Task: estimate the r²SCAN result for CaRh2O4 (Pnma).
Answer: density 6.79 g/cm³, energy above competing phases -45 meV/atom and cohesive energy 5.14 eV/atom

Task: estimate the r2SCAN+rVV10 result for Er₄SiTe₃ (Cmmm, orthorhombic).
Answer: density 8.24 g/cm³, energy above competing phases 7 meV/atom and states at Fermi level 0.36 per eV per atom

Task: estimate the r²SCAN result for IrZr₃ (I4̄2m, tetragonal).
Answer: density 9.30 g/cm³, energy above competing phases 1 meV/atom, cohesive energy 6.62 eV/atom and states at Fermi level 1.00 per eV per atom

Q: What does r2SCAN+rVV10 give for F₅Hg₂Si (Cm, monoclinic)?
A: The density is 6.27 g/cm³, the energy above competing phases is 44 meV/atom, the cohesive energy is 3.81 eV/atom and the states at Fermi level is 0.05 per eV per atom.